PBEsol ΔSCF on r2SCAN+rVV10 geometries predicts that an F atom (in CF2; bonded to C; one of 2 alike) of reacted CF2 (inserted into a surface Si-N bond) on a-Si2N2O carrying 1.7 NH2, 3.4 OH and 3.4 NH groups per square nanometre (adsorbate coverage of 0.85 per nm²) (remark: not checked against measurements; one small patch, and a learned potential made the glass; the surface is metastable, as it has a lower form; other products may be lower) has a core-level F 1s binding-energy shift (relative to F bonded to C in gaseous CF2) of -4.43 eV.